crystal	symmetry	system	method	remark	result
U2W	I4/mmm	(100) surface, 8.5 Å film	r²SCAN	-	work function 3.2 eV
BaFeTeO$_6$(11$\bar{2}$0)	P312	5.1 Å thick film	r²SCAN	-	electron affinity 5.3 eV
CaHg$_2$	P6/mmm	neutral Ca vacancy defect, cell size N$_{atoms}$ = 36	r²SCAN	-	density of states within about 0.4 eV of the Fermi level 0.468 states/eV per atom
dimagnesium silicate (Mg$_2$SiO$_4$)	Cmc2$_1$	B incorporated on the Si sublattice, sublattice concentration 1/6	DD-RSH-CAM	-	computed gap between filled and empty levels 5.821 eV; net spin moment of the cell 1 μB; largest spin moment on one atom 0.684 μB
ZrNbGa	I4/mmm	Zn incorporated on the Ga sublattice, sublattice concentration 1/10	BEEF-vdW	-	density of states within about 0.4 eV of the Fermi level 0.823 states/eV per atom
Ni$_3$Sn$_2$Sb	Cmcm	-	MACE-MPA-0 (machine-learned potential)	-	volume 18 Å³ per atom
AuAg3In8	Pm-3m	(111) surface, 7.6 Å film	optB88-vdW	-	work function 4.2 eV
CdHg$_2$SeTe$_2$(010)	Cmc2$_1$	11.7 Å thick film	vdW-DF2	doubtful: it includes the strain energy of another functional's geometry	surface energy 0.2 J/m²